Simulation summary

When V4B8H (space group Fmm2) (no spin) is calculated with r²SCAN, the formation enthalpy is -0.55 eV atom⁻¹.
When Ti2Os (space group I4/mmm, #139) is calculated with PBE, the formation enthalpy is -0.48 eV atom⁻¹.